Q: What does transition-state theory on r²SCAN+rVV10 give for the reaction O-H* + Hf(NMe2)4 → O-Hf(NMe2)3* + HNMe2 (Hf(NMe2)4 = tetrakis(dimethylamido)hafnium) at a full inhibitor layer of acetic acid (bound by AcOH + OH* → C2H3O2* + H2O; 5.4 per nm²) on amorphous Al2O3 with 7.2 OH per nm² (1.11 nm² cell, gas at 10 Pa) (remark: not checked against measurements; a surface atom is drawn up, over an unknown barrier; one patch of a glass that a learned potential made; the reference layer relaxed to a lower form; the slab has a lower form; with estimated vibrations)?
A: The log10 of the site-normalized net reaction rate in s⁻¹ at 150 °C, with competing channels neglected is -19.2, the log10 of the site-normalized net reaction rate in s⁻¹ at 250 °C, with competing channels neglected is -16.5 and the log10 of the site-normalized net reaction rate in s⁻¹ at 350 °C, with competing channels neglected is -14.7.

Q: What does transition-state theory on rev-vdW-DF2//r²SCAN+rVV10 give for the reaction HfCl4 → HfCl3* + Cl* at a full inhibitor layer of aniline (bound by aniline → C6H6N* + H*; 1.4 per nm²) on dried non-crystalline SiO$_{2}$ featuring exposed, strained Si sites and free OH groups at an areal density of 1.4 nm⁻² (1.45 nm² supercell, gas pressure 10 Pa) (remark: not checked against measurements; an unconfirmed saddle; one patch of a glass that a learned potential made; the product can fall back, so it assumes a further step that takes 1 s; the slab has a lower form; with estimated vibrations)?
A: The log10 of the site-normalized net reaction rate in s⁻¹ at 150 °C, with competing channels neglected is -8.9, the log10 of the site-normalized net reaction rate in s⁻¹ at 250 °C, with competing channels neglected is -9.6 and the log10 of the site-normalized net reaction rate in s⁻¹ at 350 °C, with competing channels neglected is -10.1.

Q: What does transition-state theory on optB88-vdW//r²SCAN+rVV10 give for the reaction RuO4 → RuO4* (between the inhibitors) at a full inhibitor layer of CF3COOH (bound by CF3COOH → C2O2F3* + ½ H2; 6.3 per nm²), less one molecule per cell, on clean (0001) facet of Ru (1.57 nm² supercell, gas pressure 10 Pa) (remark: not checked against measurements; from a constrained structure, not a true saddle; the inhibitors move aside, over an unknown barrier; the top may be a constrained point on the way into the layer; with estimated vibrations)?
A: The log10 of the site-normalized net reaction rate in s⁻¹ at 150 °C, with competing channels neglected is -8.1, the log10 of the site-normalized net reaction rate in s⁻¹ at 250 °C, with competing channels neglected is -6.4 and the log10 of the site-normalized net reaction rate in s⁻¹ at 350 °C, with competing channels neglected is -5.3.

Q: What does transition-state theory on HSE06-D3(BJ)//r²SCAN+rVV10 give for the reaction [C4H9O3P]H* + Hf(OtBu)4 → [C4H9O3P]Hf(OtBu)3* + tBuOH (Hf(OtBu)4 = tetrakis(tert-butoxo)hafnium) at a full inhibitor layer of butylphosphonic acid (bound by BuPO3H2 + OH* → PC4H10O3* + H2O; 3.3 per nm²), less one molecule per cell, on a-HfO$_{2}$ with an OH site density of 6.7 sites/nm² (1.19 nm² supercell, gas pressure 10 Pa) (remark: not checked against measurements; crowded by its periodic images; one patch of a glass that a learned potential made; other bonds change too; with estimated vibrations)?
A: The log10 of the site-normalized net reaction rate in s⁻¹ at 150 °C, with competing channels neglected is -1.3, the log10 of the site-normalized net reaction rate in s⁻¹ at 250 °C, with competing channels neglected is -2.2 and the log10 of the site-normalized net reaction rate in s⁻¹ at 350 °C, with competing channels neglected is -2.9.